La$_2$N$_6$PaPu in P2$_1$/c, No. 14 | r²SCAN | effective mass of conduction electrons along a direction inclined 22° to the reciprocal lattice vector a*: 2.4 m_e | electron effective mass along the b axis: 3.0 m_e | electron m* at 2° relative to [10−1]: 28 m_e